Computed values

HSE gives Rh on Sb's site in BiSbTe3 (P2/m) (an ordered alloy) a nearest-neighbor Rh-Te distance (charge state 0) of 2.69 Å and a Rh dopant offset from the lattice site at q = 0 of 0.28 Å. r²SCAN+rVV10 gives Rh on Sb's site in rhombohedral Sb2Te3 (R-3m) a nearest-neighbor Rh-Te distance (charge state 0) of 2.69 Å and a Rh dopant offset from the lattice site at q = 0 of 0.32 Å.